Calculated properties

compound & system & theory & remark & result \\
\hline
the gas-phase reaction [BH2Et]2 → 2 BH2Et & - & a collision-limit estimate on PBE0-D3(BJ) & not checked against measurements & log10 k$_∞$ (s⁻¹), upper bound, 200 °C 3.2; log10 k$_∞$ (s⁻¹), upper bound, 300 °C 6.2; log10 k$_∞$ (s⁻¹), upper bound, 400 °C 8.3 \\
the gas-phase reaction [TiF4]2 → 2 TiF4 & - & a collision-limit estimate on r²SCAN-D4//PBE0-D3(BJ) & not checked against measurements; at the collision or kT/h limit & log10 k$_∞$ (s⁻¹), upper bound, 200 °C 13.0; log10 k$_∞$ (s⁻¹), upper bound, 300 °C 13.1 \\
gas-phase reaction Hf(SiMe3)Cl3 → HfCl3 + SiMe3 & - & a collision-limit estimate on ωB97M(2)//PBE0-D3(BJ) & not checked against measurements & log10 k$_∞$ (s⁻¹), upper bound, 200 °C -9.6; log10 k$_∞$ (s⁻¹), upper bound, 300 °C -4.6; log10 k$_∞$ (s⁻¹), upper bound, 400 °C -1.0 \\
the gas-phase reaction [HfCl4]2 → 2 HfCl4 & - & a collision-limit estimate on ωB97M(2)//PBE0-D3(BJ) & not checked against measurements & log10 k$_∞$ (s⁻¹), upper bound, 200 °C 12.9 \\
gas-phase reaction BiH2(tBu) → BiH2 + tBu & - & a collision-limit estimate on CCSD(T)//PBE0-D3(BJ) & not checked against measurements & log10 k$_∞$ (s⁻¹), upper bound, 200 °C -1.1; log10 k$_∞$ (s⁻¹), upper bound, 300 °C 2.4; log10 k$_∞$ (s⁻¹), upper bound, 400 °C 4.8 \\
gas-phase reaction AlCl2Br → AlCl2 + Br & - & a collision-limit estimate on r²SCAN-D4//PBE0-D3(BJ) & not checked against measurements & log10 k$_∞$ (s⁻¹), upper bound, 200 °C -28.1; log10 k$_∞$ (s⁻¹), upper bound, 300 °C -20.3; log10 k$_∞$ (s⁻¹), upper bound, 400 °C -14.9 \\
the gas-phase reaction SnMeCl3 → SnCl3 + Me & - & a collision-limit estimate on ωB97M(2)//PBE0-D3(BJ) & not checked against measurements & log10 k$_∞$ (s⁻¹), upper bound, 200 °C -14.1; log10 k$_∞$ (s⁻¹), upper bound, 300 °C -8.5; log10 k$_∞$ (s⁻¹), upper bound, 400 °C -4.5 \\
gas-phase reaction SbCl2(OtBu) → SbCl2 + OtBu & - & a collision-limit estimate on PBE0-D3(BJ) & not checked against measurements & log10 k$_∞$ (s⁻¹), upper bound, 200 °C -12.4; log10 k$_∞$ (s⁻¹), upper bound, 300 °C -6.8; log10 k$_∞$ (s⁻¹), upper bound, 400 °C -2.9 \\
the gas-phase reaction AsCl2(NHtBu) → AsCl2 + NHtBu & - & a collision-limit estimate on r²SCAN-D4//PBE0-D3(BJ) & not checked against measurements & log10 k$_∞$ (s⁻¹), upper bound, 200 °C -8.3; log10 k$_∞$ (s⁻¹), upper bound, 300 °C -3.3; log10 k$_∞$ (s⁻¹), upper bound, 400 °C 0.1 \\
gas-phase reaction LaCp3 → LaCp2 + Cp & - & a collision-limit estimate on ωB97M-V//PBE0-D3(BJ) & not checked against measurements & log10 k$_∞$ (s⁻¹), upper bound, 200 °C -27.4; log10 k$_∞$ (s⁻¹), upper bound, 300 °C -19.1; log10 k$_∞$ (s⁻¹), upper bound, 400 °C -13.3 \\
gas-phase reaction GaH2(NEtMe) → GaH(NEtMe) + H & - & a collision-limit estimate on ωB97M(2)//PBE0-D3(BJ) & not checked against measurements & log10 k$_∞$ (s⁻¹), upper bound, 200 °C -21.6; log10 k$_∞$ (s⁻¹), upper bound, 300 °C -14.9; log10 k$_∞$ (s⁻¹), upper bound, 400 °C -10.2 \\
gas-phase reaction Si(SiCl3)(NMe2)3 → Si(NMe2)3 + SiCl3 & - & a collision-limit estimate on ωB97M-V//PBE0-D3(BJ) & not checked against measurements & log10 k$_∞$ (s⁻¹), upper bound, 200 °C -19.6; log10 k$_∞$ (s⁻¹), upper bound, 300 °C -12.6; log10 k$_∞$ (s⁻¹), upper bound, 400 °C -7.7 \\
gas-phase reaction GaMe2Br → GaMeBr + Me & - & a collision-limit estimate on CCSD(T)//PBE0-D3(BJ) & not checked against measurements & log10 k$_∞$ (s⁻¹), upper bound, 200 °C -16.4; log10 k$_∞$ (s⁻¹), upper bound, 300 °C -10.3; log10 k$_∞$ (s⁻¹), upper bound, 400 °C -6.0 \\
the gas-phase reaction GaH2Me → GaHMe + H & - & a collision-limit estimate on r²SCAN-D4//PBE0-D3(BJ) & not checked against measurements & log10 k$_∞$ (s⁻¹), upper bound, 200 °C -18.9; log10 k$_∞$ (s⁻¹), upper bound, 300 °C -12.5; log10 k$_∞$ (s⁻¹), upper bound, 400 °C -8.1 \\
gas-phase reaction Ca(acac)2 → Ca(acac) + acac & acac: acetylacetonato & a collision-limit estimate on PBE0-D3(BJ) & not checked against measurements & log10 k$_∞$ (s⁻¹), upper bound, 200 °C -35.0; log10 k$_∞$ (s⁻¹), upper bound, 300 °C -25.3; log10 k$_∞$ (s⁻¹), upper bound, 400 °C -18.5 \\
gas-phase reaction TiF(OMe)3 → Ti(OMe)3 + F & - & a collision-limit estimate on r²SCAN-D4//PBE0-D3(BJ) & not checked against measurements & log10 k$_∞$ (s⁻¹), upper bound, 200 °C -45.8; log10 k$_∞$ (s⁻¹), upper bound, 300 °C -34.4; log10 k$_∞$ (s⁻¹), upper bound, 400 °C -26.5 \\